Simulation summary

At the HSE06 level, Ti4Ni3PtGe4 (P-43m) shows a computed E_gap of 0.50 eV. At the HSE06 level, Ir4RhAl5 (P4/mmm, #123) shows a computed E_gap of 0.00 eV. According to HISS, Nb2VAu (P4/mmm, #123) has a computed E_gap of 0.00 eV. According to HSE06, the (110) surface of NbNi2 (Cmcm) (7.7 Å film) has a computed E_gap of 0.00 eV. At the rMS-RPBEl level, a BaIrNiCu(11-20) slab (R3m, #160) (4.2 Å slab) shows a computed E_gap of 0.00 eV. According to HSE06, RuPt4Pd3 (I4/mmm, #139) has a computed E_gap of 0.00 eV. According to HSE06, a (100) film of Hf2Co2In (ca. 7 Å thick, in the ordered crystal's own setting) has a computed E_gap of 0.00 eV. According to HSEsol, a BaCoO3(100) slab (Cmcm, #63) (5.7 Å slab) has a computed E_gap of 2.32 eV. According to HSE12s, a (11-20) film of LaFe2Si (about 8 Å thick (on the ordered crystal's own axes), with Mn for the outermost Fe) has a computed E_gap of 0.00 eV. According to MS1, CsLiPbSe2 (C2/m, #12) has a computed E_gap of 1.76 eV. According to PBEsol+DMFT, Ni5Si (P-62m, #189) has a computed E_gap of 0.00 eV. According to LAK, FrRbK2Br2Cl2 (P2/m, #10) has a computed E_gap of 4.81 eV. At the BEEF-vdW level, a LaPt4CuGa2(11-20) slab (R-3m, #166) (4.2 Å slab) shows a computed E_gap of 0.00 eV. At the WC level, BaPd2SnSb (P2_1/m, #11) shows a computed E_gap of 0.00 eV. According to r²SCAN, the (101) surface of Nb5Mo4Cu (P4/mmm) (9.4 Å film) has a computed E_gap of 0.00 eV. At the HSE03 level, In2S3 (Cc, #9) shows a computed E_gap of 2.45 eV. As measured, In2S3 (β, I41/amd) has a band gap of 2.1 eV (indirect).